[DD-RSH-CAM] Cu2GaAlS4 (I-42m), Cl substituting for S, 1 in 16: calculated ε(lowest unoccupied) − ε(highest occupied) = 0.000 eV
[HSE06] In6NP3As2 (Cm, no. 8): calculated ε(lowest unoccupied) − ε(highest occupied) = 0.000 eV